Simulation summary

compound  system  functional  average N–Zn bond length (4 bonds of the defect N, 72-site supercell, single k-point) [Å]  average F–Zn bond length (3 bonds of the defect F, 72-site supercell, single k-point) [Å]  total spin magnetic moment [μB]
zinc(II) oxide  N_O–F_O center, Cs geometry, charge q = 0  r2SCAN  1.907  2.131  0